* (101)-oriented α-cristobalite SiO2 with 4.9 single surface silanol groups per square nanometer, etch step (*O)3ZrF + HCl(g) → (*O)2ZrClF···*OH (HCl adding across the Zr-O back bond; Zr in place of the reacting Si atom), 1.63 nm² supercell: transition-state theory on HSE06-D3(BJ)//r2SCAN+rVV10 with a ωB97M-V cluster correction (remark: r2SCAN+rVV10 missed its lab check on barriers; a lower adsorbed state, with the proton already passed, may exist) log10 of the rate constant of crossing the barrier in s⁻¹ (from the adsorbed state, 25 °C) 6.6, log10 of the rate constant of crossing the barrier in s⁻¹ (from the adsorbed state, 250 °C) 9.0, log10 of the rate constant of crossing the barrier in s⁻¹ (from the adsorbed state, 600 °C) 10.2
* clean Si(001)-2x1, one Ge in the nearest non-bonded like site of the top layer, reaction SiH2Cl2(g) → SiHCl2* + H* (dissociative adsorption) at the two atoms of one dimer (bare Si and bare Si), surface cell area 2.36 nm²: transition-state theory on rev-vdW-DF2//r2SCAN+rVV10 (remark: r2SCAN+rVV10 missed its lab check on barriers) log10 of the rate constant of crossing the barrier in s⁻¹ (from the adsorbed state, 800 °C) 10.4, log10 of the rate constant of crossing the barrier in s⁻¹ (from the adsorbed state, 1000 °C) 10.7
* otherwise H-covered Si(110), reaction GeH3Cl(g) → GeH3* + Cl* (dissociative adsorption) at two bonded surface atoms (bare Si and bare Si), 1.25 nm² cell: transition-state theory on HSE06-D3(BJ)//r2SCAN+rVV10 with a CCSD(T) cluster correction (remark: r2SCAN+rVV10 missed its lab check on barriers) log10 of the rate constant of crossing the barrier in s⁻¹ (from the adsorbed state, 800 °C) 11.5, log10 of the rate constant of crossing the barrier in s⁻¹ (from the adsorbed state, 1000 °C) 11.6